First-principles data

We ran r²SCAN on NiRuGaAl (Pmmm) and found that its stiffness matrix element C44 is 94.8 GPa, its stiffness matrix element C55 is 135 GPa and its stiffness matrix element C66 is 124 GPa.

We ran r2SCAN+U+rVV10 on KTl₂MnCl₆ (P1̄) and found that its magnetization is 0.17 T.

When Nb₂PdAu (P4/mmm) is calculated with r²SCAN, the ΔHf is -0.24 eV atom⁻¹.

When SrRhGe₂Si (I4mm) is calculated with r²SCAN, the shortest Rh–Si distance is 2.34 Å, the shortest Rh–Ge distance is 2.48 Å and the shortest Sr–Si distance is 3.26 Å.

When ScIr2O6 (P-31m) is calculated with r²SCAN, the size of the spin moment per iridium atom with spin-orbit interaction included is 0.48 Bohr magnetons and the size of the spin moment per oxygen atom with spin-orbit interaction included is 0.11 Bohr magnetons.

We ran r²SCAN on Cs₂RbVO₄ (P2₁/m) and found that its electron density-of-states effective mass is 2.1 m₀, its Nc at room temperature is 7.9e+19 per cm³, its ΔE to next CB is 0.00 eV, its effective mass of holes is 28 m₀, its hole DOS effective mass is 24 m₀ and its Nv at room temperature is 2.9e+21 per cm³.

When AcTiO₂N (P2₁) is calculated with r²SCAN, the average Bader volume per Ac atom is 20.0 Å3, the average Bader volume per Ti atom is 7.0 Å3, the average Bader volume per O atom is 12.3 Å3 and the average Bader volume per N atom is 12.9 Å3.

When CoSbTe (Pmn2₁) is calculated with r²SCAN, the G is 71.9 GPa, the Young modulus is 174 GPa, the Poisson ratio (ν) is 0.21, the ρ is 8.16 g/cm³, the K is 99.9 GPa and the A^U is 0.34. Experiment gives CoSbTe (marcasite type, Pnnm) a density of 8.11 g/cm³ (298 K, X-ray density).

We ran r²SCAN on GdGa (Cmcm) and found that its B0 is 67 GPa.

When Nb2CoSi2 (C2/m) is calculated with r²SCAN, the niobium 4d density of states at the Fermi energy per eV per niobium atom is 0.45, the cobalt 3d density of states at the Fermi energy per eV per cobalt atom is 0.44 and the silicon 3p density of states at the Fermi energy per eV per silicon atom is 0.055.

When Sr₃Ga₃Si₂ (Cmcm) is calculated with r²SCAN, the real dielectric function ε1(633 nm) is 6.5 and the imaginary part of the dielectric constant at a wavelength of 633 nm is 15.

We ran r2SCAN+rVV10 on BaCeCl₆ (C2/m) and found that its shortest Ce–Cl distance is 2.57 Å and its shortest Ba–Cl distance is 3.19 Å.

We ran r2SCAN+rVV10 on SrZn₂Sb₂ (Amm2) and found that its Fermi-level density of states g(EF) in the presence of SOC is 0.08 per eV per atom.

We ran r²SCAN on InTi₃N₂ (P6₃/mmc) and found that its In-site Vzz is -21.5 ×10²¹ V/m², its EFG asymmetry parameter η at the In site is 0.00, its In quadrupolar coupling magnitude is 401 MHz, its max. NQR freq. (In) is 66.8 MHz, its N-site Vzz is 0.13 ×10²¹ V/m² and its EFG asymmetry parameter η at the N site is 0.00.

When YNi₄As (Cmmm) is calculated with r²SCAN, the ΔHf is -0.49 eV atom⁻¹.

When Pt₂VSe₆ (P2₁/m) is calculated with r2SCAN+rVV10, the ΔHf is -0.52 eV atom⁻¹.

We ran r²SCAN on Zr₂Mn₂Sn (Cmmm) and found that its cell volume per atom is 19.4 Å³/atom.

We ran r²SCAN on YAgSnS3 (P21/m) and found that its electron band mass is 0.79 m₀.

When SrGaCmO₄ (I4mm) is calculated with r²SCAN, the net magnetisation is 0.00 μB per formula unit.

We ran r²SCAN on ZrPd₆Ag (P4/mmm) and found that its cell volume per atom is 15.8 Å³/atom.

When Ag9Au2Sb (P4/mmm) is calculated with r²SCAN, the L* value is 86, the colour parameter a* is 6, the b* value is 9 and the C*ab is 11.

We ran r²SCAN on Zr₃NbO (Pm3̄m) and found that its σ_abs/V for a small spherical nanoparticle in water at λ = 400–700 nm is 15 μm²/μm³ and its σ_abs/V for a small spherical nanoparticle in water at λ = 700–1350 nm is 4.3 μm²/μm³.

When TiFeIrIn (F4̄3m) is calculated with r²SCAN, the size of the spin moment per iron atom with spin-orbit interaction included is 2.56 Bohr magnetons.

When BaMg₃₀NiO₃₂ (P4/mmm) is calculated with r2SCAN+U shifted to the HSE06 gap, the long-wavelength refractive index is 1.71, the clamped-ion dielectric permittivity ε(∞) is 2.94, the index of refraction at 589 nm is 1.73, the birefringence in the long-wavelength limit is 0.006, the birefringence (λ = 589 nm) is 0.007 and the Abbe coefficient is 63.

When BaRh2Si (Pmmn) is calculated with r²SCAN, the intraband plasma frequency is 3.23 eV, the RMS Fermi velocity is 5.08 ×10⁵ m/s, the interconnect figure of merit ρλ is 24.9 ×10⁻¹⁶ Ω m², the ħω_p,min is 2.03 eV, the maximum plasma frequency is 3.70 eV and the product of bulk resistivity and mean free path (ρ0λ) along the optimal axis is 18.7 ×10⁻¹⁶ Ω m².

We ran r2SCAN+rVV10 on Ba₂SrPbSe₄ (P2/m) and found that its Sr-site Vzz is 0.99 ×10²¹ V/m², its EFG asymmetry parameter η at the Sr site is 0.04, its Sr quadrupolar coupling magnitude is 7.34 MHz, its max. NQR freq. (Sr) is 1.22 MHz, its Pb-site Vzz is 0.70 ×10²¹ V/m² and its EFG asymmetry parameter η at the Pb site is 0.03.

When BaB2O4 (R3c) is calculated with r²SCAN, the bandgap (r2SCAN, SOC not included) is 5.46 eV. Experimentally, it has a band gap of 6.2 eV (β, single crystal, 298 K, direct).

When SiI₃ (R3̄) is calculated with r2SCAN+rVV10, the Si–Si nearest-neighbor distance is 2.34 Å and the shortest Si–I distance is 2.44 Å.

When K₂NaCdCl₅ (Cmc2₁) is calculated with r²SCAN, the bandgap (r2SCAN, SOC not included) is 4.29 eV.

We ran r2SCAN+U on MgFeScO₄ (Imma) and found that its stiffness matrix element C44 is 99.0 GPa, its stiffness matrix element C55 is 91.4 GPa and its stiffness matrix element C66 is 66.4 GPa.

When TlGa₂NpBr₆ (P2₁/c) is calculated with r2SCAN+U, the calculated smallest direct gap is 2.69 eV and the calculated SOC-corrected band gap is 2.42 eV.

We ran r²SCAN on CaLaPdSi₂ (C2/m) and found that its L* value is 71, its colour parameter a* is 2, its b* value is 1 and its C*ab is 2.